Computed values

HSE06 run on trigonal Sr3Hf2PbO9 (#164) finished: volume = 14.2 Å³ per atom
PBEsol run on tetragonal ordered Hf0.5Ti0.5Ag (#99) finished: product of resistivity and electron mean free path, averaged over directions = 13.26 10⁻¹⁶ Ω m², (ρλ)_ab = 11.71 10⁻¹⁶ Ω m², ρ × λ parallel to the c axis = 18.00 10⁻¹⁶ Ω m², Poisson's ratio (Voigt–Reuss–Hill average) = 0.311, polycrystalline longitudinal elastic wave velocity vl = 4.475 km/s, transverse sound velocity vt of the polycrystalline aggregate = 2.345 km/s
HSE06 run on SnSbTe3 (P21/m), on the lattice of GeSbTe3 finished: computed band gap = 0.00 eV
r2SCAN+rVV10 run on NiIr5 (P-6m2) finished: density of electronic states g(E) within roughly 0.2 eV on either side of the Fermi level = 1.203 states/eV per atom, ħω_p (directional average) = 7.003 eV, basal-plane Drude plasma energy ħω_p = 7.353 eV, c-axis Drude plasma frequency = 6.244 eV, product of resistivity and electron mean free path, averaged over directions = 5.538 10⁻¹⁶ Ω m², (ρλ)_ab = 5.146 10⁻¹⁶ Ω m²
r2SCAN run on hexagonal Na3P (#191) finished: unit cell dimension a = 5.062 Å, lattice constant c = 5.480 Å, density = 1.365 g/cm3, avg. NN distance rNN = 2.831 Å; vs observed: Na3P (hexagonal, P63/mmc): density 1.74 g/cm³ (calculated density)
SevenNet-l3i5+D3(BJ) (machine-learned potential) run on rhombohedral Ba2MgAlBO6 (#160) finished: formation enthalpy = -2.76 eV atom⁻¹
HSE06 run on trigonal Mg3Sb2 (#164), +1.5% axial strain along [0001] at fixed cross-section finished: computed direct band gap = 1.741 eV
HISS run on tetragonal Zr3Pd4Bi4 (#121) (remark: doubtful) finished: hole effective mass mh* harmonically averaged over directions = 0.339 m₀